{"formula": "lithium metatantalate", "sg": "No. 127", "xc": "r2SCAN+rVV10", "remark": "doubtful: it includes the strain energy of another functional's geometry", "total-energy difference E − E_R3c [meV per atom]": 115.4}
{"formula": "lithium metaniobate", "sg": "No. 62", "xc": "MS2", "remark": "doubtful: it includes the strain energy of another functional's geometry", "total-energy difference E − E_R3c [meV per atom]": 75.93}